Simulation summary

According to r2SCAN+rVV10, La2C6Sb (P-3m1) has a magnetization M of 0.00 μB per atom.

According to r2SCAN+rVV10, TiZrPb₂O₆ (P4mm) has a heat of formation of -2.68 eV per atom.

According to r2SCAN+U, CrLiF₄ (P3) has a heat of formation of -3.06 eV per atom.

According to r2SCAN+U, WCoSr₂O₆ (P2₁/c) has a mass density of 6.83 g/cm^3 and an E_compound − E_competing phases of -39 meV/atom.

According to PBE, Pb₂O₄Te (C2/m) has a heat of formation of -1.06 eV per atom.

At the PBE level, Mg₃B₂O₂ (R3̄m) shows a mass density of 3.09 g/cm^3, an E_compound − E_competing phases of 53 meV/atom, a cohesive energy Ec of 4.86 eV per atom and an electronic density of states at the Fermi level N(EF) of 0.11 per eV per atom.

According to r²SCAN, Mn2RuO6 (P42/mnm) has a calculated minimum vertical gap between the valence and conduction bands of 0.36 eV.

At the r2SCAN+rVV10 level, KBe₂BO₃Cl₂ (R32) shows a B0 of 57 GPa.